Computed values

amorphous InGaZnO$_4$ cooled from the melt at 3 K/ps, O atom (bonded to 1 In and 2 Ga; 2.65 Å from the defect) at an O vacancy (charge +2; the missing O was bonded to 2 In and 2 Ga; nearest metals Ga at 2.0 Å, Ga at 2.3 Å, In at 2.5 Å, In at 2.5 Å and Ga at 3.0 Å); r2SCAN meta-GGA (remark: such values missed their lab check; a learned potential made the glass); ¹⁷O quadrupole coupling C_Q (eQV_zz/h) 6.16 MHz; EFG tensor asymmetry 0.23